Calculated properties

Task: estimate the r2SCAN result for CuZn₃O₄ [Cm].
Answer: mean distance from the Cu site to its 4 nearest neighbours 1.975 Å

Task: estimate the PBE+D3(BJ) result for CuPO₂H₂ [C2/m].
Answer: mean distance from the Cu site to its 4 nearest neighbours 2.111 Å

Q: What does PBEsol give for copper(II) stannate (CuSnO₃) [C2/m]?
A: The mean distance from the Cu site to its 4 nearest neighbours is 1.962 Å.

Q: What does PBEsol give for CuCdZn2O4 [Pm]?
A: The mean distance from the Cu site to its 4 nearest neighbours is 1.973 Å.

Task: estimate the PBE result for AgCuAsS₃ [Cc].
Answer: mean distance from the Cu site to its 4 nearest neighbours 2.307 Å